{"formula": "Mg2RuPt9", "sg": "P4/mmm", "xc": "DFT-r2SCAN", "product of resistivity and electron mean free path along the least favourable axis [×10⁻¹⁶ Ω m²]": 34.2}
{"formula": "HfTaMo6", "sg": "Amm2", "xc": "DFT-r2SCAN", "single-crystal elastic constant C11 [GPa]": 359, "single-crystal elastic constant C12 [GPa]": 155, "single-crystal elastic constant C13 [GPa]": 205, "single-crystal elastic constant C22 [GPa]": 403, "single-crystal elastic constant C23 [GPa]": 150, "single-crystal elastic constant C33 [GPa]": 358}
{"formula": "Pd5AgZn4", "sg": "P4/mmm", "xc": "DFT-r2SCAN", "remark": "metallic, and in good metals electrons carry most of the heat", "B/G ratio": 2.91, "speed of sound (longitudinal) [km/s]": 4.65, "shear sound velocity [km/s]": 2.26, "average sound velocity [km/s]": 2.53, "characteristic Debye temperature Θ [K]": 311, "κL,min [W/(m K)]": 0.86}
{"formula": "Hf2Zn", "sg": "I4/mcm", "xc": "DFT-r2SCAN", "Zn–Zn nearest-neighbor distance [Å]": 2.41, "dNN(Hf–Zn) [Å]": 2.90}
{"formula": "Ti2AlB6", "sg": "P6/mmm", "xc": "DFT-r2SCAN", "spectral reflectance R(λ) at 450 nm [%]": 52, "spectral reflectance R(λ) at 550 nm [%]": 52, "spectral reflectance R(λ) at 633 nm [%]": 53, "spectral reflectance R(λ) at 650 nm [%]": 53}
{"formula": "Ba2Sn2Bi", "sg": "Cmmm", "xc": "r2SCAN+rVV10", "CIE 1976 lightness": 72, "redness (a*)": 3, "colour coordinate b*": -2, "colour coordinate C* (CIELAB)": 4}
{"formula": "CsCaScBr6", "sg": "P312", "xc": "r2SCAN+rVV10", "5p orbital population per Cs atom (occupied states)": 6.0, "occupied Cs 5p band center relative to the valence band maximum [eV]": -6.28, "3d orbital population per Sc atom (occupied states)": 1.5, "4p orbital population per Br atom (occupied states)": 5.6, "occupied Br 4p band center relative to the valence band maximum [eV]": -1.00}
{"formula": "Tl2PO3", "sg": "Pbca", "xc": "DFT-r2SCAN", "mean atoms-in-molecules (AIM) basin volume for Tl [Å^3]": 29.3, "mean atoms-in-molecules (AIM) basin volume for P [Å^3]": 5.5, "mean atoms-in-molecules (AIM) basin volume for O [Å^3]": 16.2}
{"formula": "Cu2InSn", "sg": "Amm2", "xc": "DFT-r2SCAN", "ε1 at 633 nm": -20, "imaginary part of the dielectric function at 633 nm": 25}
{"formula": "Cs3Tb2Br9", "sg": "R-3c", "xc": "r2SCAN+rVV10", "5p orbital population per Cs atom (occupied states)": 6.0, "occupied Cs 5p band center relative to the valence band maximum [eV]": -6.54, "5d orbital population per Tb atom (occupied states)": 1.8, "4p orbital population per Br atom (occupied states)": 5.5, "occupied Br 4p band center relative to the valence band maximum [eV]": -1.16}
{"formula": "BaGa3Cr9O19", "sg": "P6_3mc", "xc": "r2SCAN+U shifted to the HSE06 gap", "energy at which direct absorption first reaches 1 per micrometre [eV]": 3.91, "computed absorption onset relative to the band gap [eV]": 0.23, "energy at which direct absorption first reaches 10 per micrometre [eV]": 4.87, "α_direct at λ = 589 nm [per μm]": 0.00, "ideal solar cell efficiency for a 0.5 μm thick absorber with direct absorption only [%]": 0.1}
{"formula": "SrZr(AsO4)2", "sg": "P-3m1", "xc": "r2SCAN shifted to the HSE06 gap", "ordinary refractive index at 589 nm": 1.75, "refractive index along the c axis at 589 nm": 1.80}
{"formula": "K2Ag3Cl8", "sg": "P4/mmm", "xc": "r2SCAN+rVV10", "dNN(Ag–Cl) [Å]": 2.43, "dNN(K–Cl) [Å]": 3.37}
{"formula": "C14H12F2MgO6", "sg": "P2_1/c", "xc": "DFT-HSE06", "computed smallest direct band-gap energy Eg,dir [eV]": 4.85, "bandgap calculated with spin–orbit coupling (SOC) [eV]": 4.85}
{"formula": "Li2NiSnO4", "sg": "I-4m2", "xc": "DFT-HSE06", "computed band gap [eV]": 3.54}
{"formula": "Ba4Mn2PtO10", "sg": "Cmce", "xc": "r2SCAN+U", "hole effective mass along the a axis [m0]": 3.8, "mh* (∥ b) [m0]": 13, "mh* (∥ c) [m0]": 13}